PET-OMat-S (machine-learned potential) predicts that V7Ru (I4/mmm, No. 139) (-4.5% [001] uniaxial strain) has an E_strained − E_unstrained of 20.45 meV atom⁻¹ and a σ (uniaxial, tension positive) of -11.02 GPa.
HSE06 gives MgBi2O4 (C2/m, No. 12) (4.5 GPa) a calculated Eg of 2.78 eV.